DFT results

Compound & Space group & Method & Result \\
\hline
Sn6S2PoTe3 & C2/m & DFT-PBEsol & theoretical band gap Eg 0.0 eV \\
Hf2CrPt & P4/mmm & DFT-r2SCAN & incompressibility 162 GPa \\
B4P3Bi & I-42m & DFT-PBEsol & theoretical band gap Eg 0.4 eV \\
Ga4Al3P6As & R3m & DFT-r2SCAN & conduction-band effective mass 0.37 m_0 \\